First-principles data

formula	symmetry	method	remark	CsSnI3–CsPbI3 mixing energy (Pm-3m endmembers as reference) [meV per atom]
PbSn2Cs3I9	P-3m1	HSEsol	doubtful: it includes the strain energy of another functional's geometry	0.355